We ran HSE06 ΔSCF on r2SCAN+rVV10 geometries on a surface Hf atom (bonded to 6 O, and to S of the adsorbate; 1.6 Å below the adsorbate-free surface's top heavy atom) beside intact adsorbed COS on hydroxylated monoclinic HfO2(-111), with 2.3 terminal OH and 2.3 bridging OH per nm² (coverage 0.76 per nm²) (remark: its lab check passed, but had no case like this; its calibration, in a metal, may not carry over; at best metastable, as a reacted form is lower; less sure for a transition metal in a compound) and found that its binding energy Eb of the hafnium 4f7/2 level with respect to the vacuum level of the surface without adsorbates (calibrated to one measured line) is 21.49 eV. We ran r2SCAN ΔSCF on r2SCAN+rVV10 geometries on a Hf atom (in C4H13HfN2O; bonded to O and 2 N, and to 2 O of the surface) of the adsorbed product of the step O-Hf(NMe2)3* + H2O → O-Hf(NMe2)2(OH)* + HNMe2 (earlier: Hf(NMe2)4 binds at O-H and loses NMe2 as HNMe2) on a-InGaZnO4 (6.9 OH/nm²) (coverage 0.86 per nm²) (remark: its lab check passed, but had no case like this; one small patch, and a learned potential made the glass; the surface is metastable, as it has a lower form; its calibration, in a metal, may not carry over; the product may have lower forms; less sure for a transition metal in a compound) and found that its binding energy Eb of the hafnium 4f7/2 level with respect to the vacuum level of the surface without adsorbates (calibrated to one measured line) is 20.69 eV. We ran HSE06 ΔSCF on r2SCAN+rVV10 geometries on a Hf atom (in Cl2HHfO; bonded to O and 2 Cl, and to 3 O of the surface) of the adsorbed product of the step O-HfCl3* + H2O → O-HfCl2(OH)* + HCl (earlier: HfCl4 binds at O-H and loses Cl as HCl) on (001)-oriented monoclinic ZrO2 after surface hydroxylation (7.5 × 10¹⁴ OH/cm² in bridging sites) (coverage 0.93 per nm²) (remark: its lab check passed, but had no case like this; its calibration, in a metal, may not carry over; the product may have lower forms; less sure for a transition metal in a compound) and found that its binding energy Eb of the hafnium 4f7/2 level with respect to the vacuum level of the surface without adsorbates (calibrated to one measured line) is 21.79 eV. When a Hf atom (bonded to 4 Cl, and to 2 N of the surface) of intact adsorbed HfCl4 on GaN (10-10) face with all top gallium sites singly occupied by NH2 and all top nitrogen sites singly occupied by hydrogen (coverage 1.01 per nm²) is calculated with PBEsol ΔSCF on r2SCAN+rVV10 geometries (remark: its lab check passed, but had no case like this; its calibration, in a metal, may not carry over; less sure for a transition metal in a compound), the binding energy Eb of the hafnium 4f7/2 level with respect to the vacuum level of the surface without adsorbates (calibrated to one measured line) is 20.68 eV. We ran r2SCAN ΔSCF on r2SCAN+rVV10 geometries on a Hf atom (in HfI3; bonded to 3 I, and to 4 Si and 3 Co of the surface) of reacted HfI4 (split into HfI3 (on Co and Si) and I (on Co and Si)) on bare CoSi2(111), ending in a Si-Co-Si trilayer (coverage 0.91 per nm²) (remark: its lab check passed, but had no case like this; its calibration, in a metal, may not carry over; other products may be lower; less sure for a transition metal in a compound) and found that its EB(Hf 4f7/2) (EF = 0, calibrated to one experimental line) is 15.45 eV.